DFT results

With r²SCAN, we obtain for ordered ScAs₀.₂₅P₀.₇₅ [Cmmm, #65] a resistivity rise at 300 K of 0.42 % per K, a resistivity at 77 K of 1.2 μΩ cm, a resistivity of 8nm wire along best of three axes at 300 K of 64 μΩ cm, a current weighted mean free path at 300 K of 29 nm, a Drude lifetime at 300 K of 42 fs and an electronic thermal conductivity by Wiedemann Franz at 300 K of 40 W/(m K).

With r2SCAN+U, we obtain for Sr₂Mn₃H₂P₄O₁₆ [P2₁/c, #14] a rms displacement along one axis at 298 K (Sr) of 0.100 Å, a rms displacement along one axis at 298 K (Mn) of 0.091 Å, a rms displacement along one axis at 298 K (H) of 0.143 Å, a rms displacement along one axis at 298 K (P) of 0.078 Å and a rms displacement along one axis at 298 K (O) of 0.108 Å.

With r²SCAN, we obtain for Hf2ON2 [P1] a highest polar longitudinal frequency of 797 cm-1.

Calculations on CsCdN₃O₆ [R3, #146] with r²SCAN yield a rms displacement at 298 K (O, c) of 0.165 Å and a rms displacement at 298 K (O, perpendicular to c) of 0.163 Å.

Calculations on TiCr₃GaSe₈ [R3m, #160] (T/K = 600) with r²SCAN yield a lattice thermal conductivity of 4.0 W/(m K), an isotopically pure lattice thermal conductivity of 4.0 W/(m K), a lattice thermal conductivity in 100 nm grains of 2.3 W/(m K), a lattice thermal diffusivity of 2.1 mm²/s, an isochoric heat capacity of 1.86 MJ/(m³ K) and a heat capacity weighted anharmonic linewidth percent of frequency of 1.6.

Calculations on wadeite-type SnRb₂Si₃O₉ (T/K = 300) with r²SCAN yield a lattice thermal conductivity of 2.5 W/(m K), an isotopically pure lattice thermal conductivity of 2.5 W/(m K), a lattice thermal conductivity in 100 nm grains of 1.9 W/(m K), a lattice thermal diffusivity of 1.2 mm²/s, an isochoric heat capacity of 2.00 MJ/(m³ K) and a heat capacity weighted anharmonic linewidth percent of frequency of 2.4.

With r²SCAN, we obtain for CrIn₂ScS₆ [R3, #146] (remark: without LO-TO splitting) a top optical phonon of 346 cm-1.

Calculations on IrCuBa₂O₆ [I4/m, #87] with HSE06 yield an electronic permittivity of 6.05, a refractive index of 2.46, a birefringence of 0.219, a reflectance below the gap of 0.178 and an electronic polarisability of 19.9 Å³ per formula unit.

Calculations on BiSiF₇ [P2₁, #4] with HSE06 yield an electronic permittivity of 2.36, a refractive index of 1.54, a birefringence of 0.015, a reflectance below the gap of 0.045 and an electronic polarisability of 8.82 Å³ per formula unit.

Calculations on V₄Y₃LaO₁₆ [C222, #21] (T/K = 600) with r²SCAN yield a lattice thermal conductivity of 3.2 W/(m K), an isotopically pure lattice thermal conductivity of 3.2 W/(m K), a lattice thermal conductivity in 100 nm grains of 2.7 W/(m K), a lattice thermal diffusivity of 1.2 mm²/s, an isochoric heat capacity of 2.74 MJ/(m³ K) and a heat capacity weighted anharmonic linewidth percent of frequency of 4.9.

Calculations on tetragonal TlInTe2 [I4/mcm] with r2SCAN and r2SCAN+rVV10 yield a highest polar longitudinal frequency of 172 cm-1.

With r2SCAN with spin–orbit coupling, we obtain for p-type conduction in InSr₂F₇ [P2₁/c, #14] (remark: The holes are so heavy that they may hop rather than move in bands, which the calculation assumes) a Seebeck coefficient at 600 K (doping 1e+18 per cm³) of 866 μV/K, a Seebeck coefficient at 600 K (doping 1e+19 per cm³) of 668 μV/K, a Seebeck coefficient at 600 K (doping 1e+20 per cm³) of 469 μV/K and a Seebeck coefficient at 600 K (doping 1e+21 per cm³) of 269 μV/K.

With r2SCAN with spin–orbit coupling, we obtain for PtCaGe₂ [Immm, #71] (remark: The undoped crystal's own electrons and holes change the coefficient by 10 μV/K or more up to 10²¹ per cm³ at 300 K, up to 10²¹ at 600 K and up to 10²¹ at 900 K, and the second set's often at heavier doping and lower temperature too. Those values, of which some even have their sign reversed, hang on the overlap, and on giving electrons and holes the same relaxation time. HSE06 gives these bands no gap) a undoped conductivity over relaxation time (300 K) of 250 ×10¹⁸ per Ω m s, a undoped conductivity over relaxation time (600 K) of 240 ×10¹⁸ per Ω m s and a undoped conductivity over relaxation time (900 K) of 240 ×10¹⁸ per Ω m s.

With r2SCAN+rVV10, we obtain for InBr₃ [C2/m, #12] a mean phonon frequency (In) of 123 cm-1 and a mean phonon frequency (Br) of 111 cm-1.

Calculations on β-AlCaNaF₆ with r²SCAN yield a static permittivity of 5.8.

With r2SCAN and r2SCAN+rVV10, we obtain for GaCsS₃ [P2₁/c, #14] an electronic permittivity of 3.90, an ionic permittivity of 3.54, a refractive index of 1.97, a birefringence of 0.214, a reflectance below the gap of 0.107 and an electronic polarisability of 16.6 Å³ per formula unit.